First-principles data

According to GGA-PBEsol, Ti in place of Mo at the MoSi<sub>2</sub>(110) (tetragonal) / TaN(0001) (WC-type, Ta-terminated) coincidence interface (one solute atom per 0.71 nm², matched at 4:9 surface cells, rotated by 0.1°, TaN strained by 2.8% and 2.5%) (remark: not checked against measurements; an idealized interface, with no sites tried inside the TaN) has an E<sub>seg</sub> at the most stable segregation site, relative to a substitutional site in bulk MoSi<sub>2</sub> (negative if bound) of -0.41 eV.
At the r²SCAN on HSE06 geometries level, a substitutional Bi impurity at the Si site (Bi<sub>Si</sub>) in beta-Si<sub>3</sub>N<sub>4</sub> (space group P6<sub>3</sub>/m, no. 176) (charge 0, spin 1/2, about Cs symmetry) (remark: this charge is never the stable one) shows a combined contribution of all bismuth atoms to the net spin magnetisation of 0.21 electrons, a combined contribution of all nitrogen atoms to the net spin magnetisation of 0.75 electrons and a combined contribution of all silicon atoms to the net spin magnetisation of 0.04 electrons.
According to LAK on r²SCAN geometries, a Zn atom (bonded to 4 O; 3.21 Å from the defect) at an O vacancy (charge 0; the missing O was bonded to 2 In and 2 Zn; nearest metals In at 1.7 Å, Zn at 1.9 Å, Zn at 2.1 Å, In at 2.9 Å and Zn at 3.2 Å) in In-Zn-O in the amorphous phase (In:Zn at. ratio 1:5) (remark: such values missed their lab check; a learned potential made the glass; it may ionize in a larger cell) has a QCC C_Q for Zn-67 of 16.6 MHz.
At the transition-state theory on ωB97M-V//r²SCAN+rVV10 level, the reaction H2O(g) → OH* + H* (dissociative adsorption; OH goes to the In atom and H to the Sb atom) at two bonded surface atoms (bare In and bare Sb) on adsorbate-free InSb(110) (1.80 nm² cell) (remark: r2SCAN+rVV10 missed its lab check on barriers) shows a log10(rate/s⁻¹) per free site from the gas at 1 Torr, 300 °C of -5.8, a log10(rate/s⁻¹) per free site from the gas at 1 Torr, 400 °C of -4.5, a log10(rate/s⁻¹) per free site from the gas at 1 Torr, 500 °C of -3.5, a log₁₀ of the first-order rate constant for reaction from the adsorbed state, in s⁻¹, at 300 °C of -1.8, a log₁₀ of the first-order rate constant for reaction from the adsorbed state, in s⁻¹, at 400 °C of 0.4 and a log₁₀ of the first-order rate constant for reaction from the adsorbed state, in s⁻¹, at 500 °C of 2.0.
According to HSE, a substitutional Re impurity at the As site (Re<sub>As</sub>) in monoclinic As<sub>2</sub>Se<sub>3</sub> (on the 4e site with 3 Se neighbours at a mean 2.43 Å) (remark: a lower state may be missing) has a 0–0 transition energy for hole capture starting from charge state -1 of 1.31 eV, a relaxation energy for hole capture in charge state -1 of 0.35 eV, an average phonon energy for hole capture in charge state -1 of 19 meV, a Huang–Rhys factor S (lower bound, hole capture, q = -1) of 18.5, a classical barrier ΔE<sub>b</sub> for non-radiative hole capture in the -1 charge state of 0.65 eV and an emission maximum assuming radiative hole capture by a center of charge -1 of 0.96 eV.
At the r²SCAN+rVV10//rev-vdW-DF2 level, CH<sub>3</sub>CH<sub>2</sub>CH<sub>2</sub>C* → CH<sub>3</sub>CH<sub>2</sub>CHC* + H* on the Al-terminated Ni<sub>2</sub>Al<sub>3</sub>(10-11) surface (remark: the same calculation in rev-vdW-DF2 missed its lab check) shows a reaction barrier measured from the adsorbed reactant of 1.18 eV.
According to r²SCAN, an additional atom of indium in vanadium nitride VN (space group P-6m2, no. 187) (having taken the site of one V, which it pushed off) (remark: a structure wasn't relaxed in its final electronic state) has a Bader charge on In of 1.40 e, a magnetic moment on the In atom of 0.02 μ_B, a relaxation volume ΔV<sub>rel</sub> of 27.1 Å³, a minimum In-N distance of 2.17 angstrom and a minimum In-V distance of 2.50 angstrom.
According to r²SCAN, an O atom (bonded to 2 Ga and 1 Zn at 1.82 to 2.09 Å) in amorphous Ga-Zn oxide (Ga:Zn = 2:1) (defect-free, quenched sample 3) (remark: such values missed their lab check; a learned potential made the glass) has a ¹⁷O quadrupolar coupling constant C_Q of 5.14 MHz and an asymmetry parameter of the nuclear quadrupole interaction of 0.59.
At the r²SCAN+rVV10 level, an unsupported (0001) film of hexagonal (P-3m1) La<sub>2</sub>O<sub>3</sub>, 4 cation layers thick (indexed on a 3.9 × 3.9 × 6.1 Å cell, 2×2 cell, with 1 NH3 taken up on each face per 53 Å² cell) (remark: not checked against measurements) shows a relative change in interlayer spacing from the bulk value for cation layers 1 and 2 (layer 1 at the surface, mean of the two faces) of 0.3 % and a relative change in interlayer spacing from the bulk value for cation layers 2 and 3 (layer 1 at the surface, mean of the two faces) of 0.1 %.
At the harmonic transition-state theory on RPBE//rev-vdW-DF2 level, the surface reaction N<sub>2</sub>H<sub>4</sub>(ads) → 2 NH<sub>2</sub>(ads) on Mo(110) with C<sub>6</sub>H<sub>6</sub> preadsorbed at a coverage of 1.7 nm⁻² (1.75 nm² cell) (remark: any barrier to entering the layer is left out) shows a log10 of the reactive uptake coefficient at 300 °C, excluding site blocking by the layer of -1.8.
At the binary-encounter-Bethe (BEB) theory on Hartree-Fock orbitals with an ωB97M-V threshold level, gaseous Mn(MeCp)(CO)2 (name: dicarbonyl(methylcyclopentadienyl)manganese) (remark: not checked against measurements; a ground state's spin is unsure) shows an electron-impact ionisation rate coefficient for Maxwellian electrons at kT = 2 eV of 9.9e-16 m³/s and an electron-impact ionisation rate coefficient for Maxwellian electrons at kT = 3 eV of 5.4e-15 m³/s.
According to rev-vdW-DF2//r²SCAN+rVV10, Sn(NMe2)4 adsorbed on Ge(100)-(2×1), with one OH and one H on each dimer, and every OH on the same side of the row (coverage 0.78 per nm², intact) (remark: not checked against measurements; at best metastable, as a reacted form is lower in r2SCAN+rVV10) has an adsorption energy E<sub>ads</sub> (negative = exothermic) of -1.00 eV.
At the LAK with a full core hole on r²SCAN geometries level, an O atom (neighbours Ga at 1.82 Å (which has 4 O), Ga at 1.86 Å (4 O), Zn at 1.91 Å (3 O); 3.62 Å from the defect) at an O vacancy (charge 0; the missing O was bonded to 2 Ga and 1 Zn; nearest metals Ga at 0.9 Å, Ga at 2.0 Å, Zn at 2.2 Å, Zn at 2.9 Å and Ga at 3.2 Å) in amorphous In-Ga-Zn oxide (In:Ga:Zn = 2:3:1) (remark: such values missed their lab check; a learned potential made the glass; includes a lasting rearrangement of the glass) shows a change in oxygen K-edge X-ray absorption onset energy from that of the same atom without the defect of 0.36 eV and an O K-edge XAS centroid shift vs. the same atom in the defect-free structure of -0.13 eV.
At the PBE0-D3(BJ)//ωB97X-D3(BJ) level, the gas-phase dissociative electron attachment e⁻ + Co(CO)2(NO)(PMe3) → Co(CO)2(PMe3)⁻ + NO (remark: not checked against measurements; the double hybrid and the other functionals disagree) shows a thermodynamic threshold energy at 0 K of 1.41 eV.
According to RPBE, a threefold-coordinated N with a dangling bond (bonded to two Si and one Ga) near Si<sub>3</sub>N<sub>4</sub>/Al<sub>0.25</sub>Ga<sub>0.75</sub>N interfaces on polar Al<sub>0.25</sub>Ga<sub>0.75</sub>N faces (1.4 Å into the amorphous Si3N4 from interface 1, the metal face, (0001), of Al0.25Ga0.75N against Si3N4, total charge 0, reaction: N-H → bare N + H on a nearby anion) (remark: one path at one site in one model; a route with other bond changes is lower; not checked against measurements) has a forward barrier height of 1.14 eV and a reverse barrier of 0.18 eV.
At the HSE level, interstitial Co (Co<sub>i</sub>) in ordered ZnSe<sub>0.25</sub>S<sub>0.75</sub> (space group P-43m, no. 215) (an ordered alloy) (remark: a lower state may be missing; less sure for a partly filled d or f shell; the host's gap may be too narrow; this method missed its lab check) shows a transition level ε(+2/+1) measured from the VBM of 0.66 eV and a transition level ε(+2/+1) measured down from the CBM of 2.37 eV.
According to transition-state theory on r²SCAN+rVV10, the reaction Si-N + HCl → Si-Cl + H-N of one molecule with one Si-N bond in vitreous Si<sub>4</sub>O<sub>5</sub>N<sub>2</sub> (at one 1.73 Å bond picked as typical, with the attacked Si bonded to 2 O and 2 N, and the leaving N to 3 Si at angles of 123° and 125° to the bond) (remark: not checked against measurements; a learned potential made the glass; rough, as the saddle's unstable mode wasn't resolved; the attacked bond doesn't fully break; a higher saddle may lie on the way; no tunnelling or back reaction) has a log10(A/s⁻¹) at 25 °C (ZPE term included in A) of 13.0, a log10 of the first-order rate constant in s⁻¹ at 400 °C for a molecule adjacent to the bond of 7.3, a common logarithm of the rate per bond in s⁻¹ at sorption equilibrium with 1 bar of gas at 400 °C of -3.7, a log10(A/s⁻¹) at 400 °C (ZPE term included in A) of 12.6, a log10 of the first-order rate constant in s⁻¹ at 900 °C for a molecule adjacent to the bond of 9.5 and a common logarithm of the rate per bond in s⁻¹ at sorption equilibrium with 1 bar of gas at 900 °C of 0.0.
According to r²SCAN, the Cl-containing Σ7 (0001) CSL twist boundary in hcp Ru (substituting for Ru, 2.26 solute atoms per nm²) (remark: the solute changed the boundary's structure) has a shortest Cl–Ru interatomic distance of 2.32 angstrom, a Bader partial charge on the Cl solute of -0.52 e and an expansion normal to the boundary relative to the clean boundary of 0.07 angstrom.
At the PBEsol on r²SCAN geometries level, a neutral missing Si atom (v<sub>Si</sub>) in titanium silicide TiSi<sub>2</sub> (space group Cmcm, no. 63) (remark: not checked against measurements) shows a formation energy relative to bulk Si of 1.14 eV.
According to ωB97M-V/C-PCM//B3LYP-D4, Ga–As bond oxidation in Ga(OH)<sub>2</sub>(H<sub>2</sub>O)-AsH<sub>2</sub> (GaAs cluster model) by aqueous H<sub>2</sub>O<sub>2</sub> (1 further explicit water, etchant at 1 mol/L, multistep oxidation) (remark: this method missed its lab check; includes the metal's uptake of water; the metal may hold too few waters) has a Gibbs energy of the first transition state relative to the separated reactants (Ga-O forms and Ga-O breaks, 25 °C) of 30.0 kJ/mol, a G(first intermediate) − G(separated reactants) at 25 °C (intermediate with the bond intact and a new non-water group on the metal) of 16.3 kJ mol⁻¹, a Gibbs free energy change from the isolated reactants to the second transition state (involving 3 H transfers) at 25 °C of 94.3 kJ mol⁻¹ and a second-intermediate free energy referenced to the free reactants (bond not yet broken, entering group other than water bonded to the metal, 25 °C) of 51.3 kJ mol⁻¹.
At the rev-vdW-DF2 level, the molybdenum sulfide MoS<sub>2</sub> (space group P6<sub>3</sub>/mmc, no. 194) (2H polytype, in tension along [10-10], other stresses relaxed) (remark: the same calculation in r2SCAN+rVV10 missed its lab check) shows an ideal tensile strength (first maximum of the true stress) of 25.4 GPa.
At the HSE level, an O vacancy near the interface of orthorhombic HfO2(100) on amorphous SiO2 (5.7 Å into the orthorhombic HfO2 from interface 2, at a site bonded to 3 Hf) (remark: one site in one model) shows a net magnetic moment (spin only) in charge state +2 of 0.00 μ_B and a d(Hf–Hf), shortest across the vacancy in the +2 charge state of 3.83 angstrom.
At the HISS level, a regular Hf–O bond near the HfO<sub>2</sub>/Si(001) interface (1.7 Å into the amorphous HfO2 from interface 1, the upper (001) face of Si against HfO2, total charge 0, reaction: among the atoms of Hf-O + HF, a step that breaks Si-O, O-Hf, O-H and Hf-F and forms Si-F, O-H and O-Hf) (remark: one path at one site in one model; not checked against measurements) shows a ΔE<sub>IS</sub> vs. neutral site + HF(g) of -0.75 eV and an E<sub>FS</sub> − E(site⁰) − E(HF, gas) of 0.78 eV.
According to LC-ωPBE-D3(BJ)/SMD//B3LYP-D4, Si–O bond cleavage in SiF<sub>3</sub>-OSiH<sub>3</sub> (a cluster model of SiO<sub>2</sub>) by F⁻ in aqueous solution (1 further explicit water, etchant at 1 mol/L, an alternative to the lowest path found, associative path) (remark: this method missed its lab check; rough, as a constrained structure stands in for a saddle; with so few waters the barrier may be far off) has a maximum Gibbs energy rise from the reactants or any minimum to a later transition state at 25 °C of 78.4 kJ mol⁻¹.
According to r²SCAN, a substitutional Bi impurity at the Ta site (Bi<sub>Ta</sub>) in tantalum carbide Ta<sub>2</sub>C (space group P-3m1, no. 164) (remark: not checked against measurements) has a heat of solution of bismuth (references: bulk Bi and bulk Ta) of 5.55 eV.
According to r²SCAN + T-matrix and Boltzmann transport, interstitial Al (Al<sub>i</sub>) in 4H-SiC (4H polytype, charge +1, no free-carrier scattering, 1e20 defects/cm³, averaged over directions) (remark: this method missed its lab check on dopants that give free carriers; the defect's scattering is probably a little low) has a κ<sub>lat</sub> at 300 K with defect-induced IFC changes alone (defect mass set to zero) of 226 W/m·K.
At the LAK on r²SCAN geometries level, a Zn atom (neighbours O at 1.92, 1.92, 1.97 and 1.99 Å; nearest metal Ga at 3.10 Å; 3.15 Å from the defect) at interstitial H (charge +1; as a hydroxyl; nearest metals Ga at 2.3 Å, In at 2.8 Å, Ga at 3.0 Å, Zn at 3.1 Å and Ga at 3.2 Å) in amorphous In-Ga-Zn-O (In:Ga:Zn = 1:4:1) (remark: such values missed their lab check; a learned potential made the glass; includes a lasting rearrangement of the glass; the sign means little, as η is near 1) shows a QCC C_Q for Zn-67 of 12.4 MHz and an asymmetry parameter of the nuclear quadrupole interaction of 0.97.
At the r²SCAN+rVV10 level, a Hf atom (in Cl3Hf; bonded to 3 Cl, and to 2 O of the surface) of reacted HfCl4 (split into Cl3Hf (on O and W) and Cl (on W)) on half-monolayer (2×1) phase of O in triply coordinated sites on W(110) (coverage 0.88 per nm²) (remark: other products may be lower) shows a minimum Hf–Cl bond length of 2.32 angstrom, a max. Hf-Cl bond distance of 2.46 angstrom, a shortest Hf–O_surf bond distance of 2.05 angstrom, a length of the longest bond from hafnium to surface oxygen of 2.12 angstrom and a height relative to the topmost heavy atom of the surface before adsorption of 1.5 angstrom.
According to PBE0-D3(BJ)//ωB97X-D3(BJ), the gas-phase dissociative ionization e⁻ + InMe(NMe2) → InMe + NMe2⁺ (rearranged) + 2 e⁻ (remark: not checked against measurements) has a thermodynamic threshold energy at 0 K of 6.91 eV.
At the PBEsol on HSE06 geometries level, Mn on Mg's site in MgO (space group Fm-3m) (charge 0, spin 5/2, about Oh symmetry, nucleus: Mg with 6 O at 2.06 to 2.11 Å, 4.22 Å from the atom with the most spin, mean of 6 alike) (remark: the isotropic part lacks core polarization) shows a ²⁵Mg isotropic hyperfine coupling constant of -0.61 MHz and an anisotropic ²⁵Mg hyperfine coupling constant b (A∥ = a + 2b) of -0.09 MHz.
According to PBE0-D3(BJ) on r²SCAN+rVV10 geometries, the reaction Mg-O + NH3 → Mg-NH2 + H-O of one molecule with one Mg-O bond in vitreous MgSiO<sub>3</sub> (at one 2.09 Å bond picked as typical, with the attacked Mg bonded to 5 O, and the leaving O to 1 Si and 3 Mg at angles of 91°, 95° and 104° to the bond) (remark: not checked against measurements; a learned potential made the glass; other bonds change too; the search is unsure in glasses with a metal) has an E(pre-reaction complex) − E(empty glass) − E(free molecule) of 1.78 eV.
At the r²SCAN molecular dynamics level, the recoil ejection of TiO3 from the surface of initially bare TiN(100), with N replaced by 2 O at 2.8 per nm² (kick along the outward normal to the group TiO3 as a whole with ligands that it shared with its neighbours, which has 3 Ti-N and 8 O-Ti bonds to the surface and whose Ti lies 1.64 Å below the highest atom, 0.71 nm² cell at 0 K, one trajectory after a recoil of 19.26 eV) shows a backward pull on the TiO<sub>3</sub> unit 8.57 fs into the trajectory of 5.99 eV/Å, a backward pull on the TiO<sub>3</sub> unit 17.62 fs into the trajectory of 8.10 eV/Å, a backward pull on the TiO<sub>3</sub> unit 27.25 fs into the trajectory of 7.61 eV/Å, a backward pull on the TiO<sub>3</sub> unit 39.85 fs into the trajectory of 5.47 eV/Å, a backward pull on the TiO<sub>3</sub> unit 54.91 fs into the trajectory of 4.27 eV/Å and a backward pull on the TiO<sub>3</sub> unit 76.51 fs into the trajectory of 2.06 eV/Å.